DFT results

- Y3Sc4GaN8 (Pmmm), +2% uniaxial strain along [100], other dimensions held: PET-MAD-S 1.6 (machine-learned potential) strain-induced change in total energy 5.203 meV/atom, uniaxial stress σ (positive in tension) 6.570 GPa
- GeSi3O8 (Immm), -1.5% biaxial strain in the (001) plane: PBE strain-induced change in total energy 9.248 meV/atom, mean in-plane normal stress in the tension-positive convention -11.86 GPa
- RhGe (Pm-3m), +4.5% shear strain between [110] and [001]: PET-MAD-S 1.6 (machine-learned potential) strain-induced change in total energy 2.519 meV/atom, σ_shear 1.377 GPa
- ordered In0.4Al0.6P (Imm2, No. 44), +1% biaxial strain in the (100) plane: PBEsol strain-induced change in total energy 2.146 meV/atom, mean in-plane normal stress in the tension-positive convention 1.534 GPa